[r2SCAN + T-matrix and Boltzmann transport] rhombohedral Ga1 In1 O4 Zn1 [#160], substitutional gold impurity at the indium site (Au_In), ordered model, q = +2, n_def = 1×10²⁰ cm⁻³, T = 300 K, BTE-RTA without phonon-carrier scattering (remark: this method missed its lab check on dopants that give free carriers; the defect's scattering is probably a little low; the change in the bonds probably reaches beyond the atoms calculated; the real, disordered material conducts heat much less well): upper cutoff frequency for 50% of the cumulative phonon thermal conductivity = 1.5 THz, mean free path below which phonons carry 50% of the heat = 240 nm
[PBEsol (partly with r2SCAN force constants) + T-matrix and Boltzmann transport] zinc-blende InP [F-43m], Au on In's site, charge -2, no free-carrier scattering, 1e20 defects/cm³, 300 K, relaxation-time approximation (remark: the same calculation in r2SCAN missed its lab check on dopants that give free carriers; the defect's scattering is probably a little low): upper cutoff frequency for 50% of the cumulative phonon thermal conductivity = 0.97 THz, mean free path below which phonons carry 50% of the heat = 260 nm
[HSE06 (partly with r2SCAN force constants) + T-matrix and Boltzmann transport] cubic BAs [#216], substitutional phosphorus impurity at the boron site (P_B), uncharged defects at 1E20/cm3, 300 K, relaxation-time approx. (remark: the same calculation in r2SCAN missed its lab check; rough, as its electronic state depends on the k-points; the force constants are rough): upper cutoff frequency for 50% of the cumulative phonon thermal conductivity = 4.6 THz, mean free path below which phonons carry 50% of the heat = 120 nm
[PBEsol (partly with r2SCAN force constants) + T-matrix and Boltzmann transport] 3C-SiC, substitutional platinum impurity at the silicon site (Pt_Si), defect charge +2, conc. 1E20 cm-3, temp. 300 K, relaxation-time approx., w/o free-carrier scattering (remark: the same calculation in r2SCAN missed its lab check on dopants that give free carriers; the defect's scattering is probably a little low; from a small supercell, whose images affect the defect strongly): upper cutoff frequency for 50% of the cumulative phonon thermal conductivity = 6.1 THz, mean free path below which phonons carry 50% of the heat = 96 nm
[PBEsol (partly with r2SCAN force constants) + T-matrix and Boltzmann transport] cubic C [#227], substitutional silver impurity (Ag_C), charge q = 0, 2S = 3, n_def = 1×10²⁰ cm⁻³, T = 300 K, BTE-RTA (remark: the same calculation in r2SCAN missed its lab check; leaves out scattering by the defect's spin or reorientation; from a small supercell, whose images affect the defect strongly): upper cutoff frequency for 50% of the cumulative phonon thermal conductivity = 12 THz, mean free path below which phonons carry 50% of the heat = 170 nm
[r2SCAN + Boltzmann transport (3- and 4-phonon and isotope scattering)] alpha-Ga2O3 [R-3c], 300 K, relaxation-time approximation: upper cutoff frequency for 10% of the cumulative phonon thermal conductivity = 1.0 THz, upper cutoff frequency for 50% of the cumulative phonon thermal conductivity = 2.6 THz, upper cutoff frequency for 90% of the cumulative phonon thermal conductivity = 7.2 THz
[PBEsol (partly with r2SCAN force constants) + T-matrix and Boltzmann transport] zinc-blende GaP [#216], substitutional sulfur impurity at the phosphorus site (S_P), defect charge +1, conc. 1E20 cm-3, temp. 300 K, relaxation-time approx., w/o free-carrier scattering (remark: the same calculation in r2SCAN missed its lab check on dopants that give free carriers; the defect's scattering is probably a little low): upper cutoff frequency for 50% of the cumulative phonon thermal conductivity = 1.8 THz, mean free path below which phonons carry 50% of the heat = 690 nm
[PBEsol (partly with r2SCAN force constants) + T-matrix and Boltzmann transport] bixbyite In2O3 [#206], substitutional carbon impurity at the indium site (C_In), C2-symmetric In site, charge +1, C relaxed off the site, like an interstitial beside a vacancy, no free-carrier scattering, 1e20 defects/cm³, 300 K, relaxation-time approximation (remark: the same calculation in r2SCAN missed its lab check on dopants that give free carriers; the defect's scattering is probably a little low; rough, as an atom is too loosely held to be harmonic): upper cutoff frequency for 50% of the cumulative phonon thermal conductivity = 1.1 THz, mean free path below which phonons carry 50% of the heat = 170 nm